{"formula": "orthorhombic C₂NiTi₄", "sg": "No. 63", "xc": "DFT (r2SCAN)", "partial DOS of Ti 3d states at EF per eV and Ti atom": 0.60, "partial DOS of Ni 3d states at EF per eV and Ni atom": 0.45, "partial DOS of C 2p states at EF per eV and C atom": 0.071}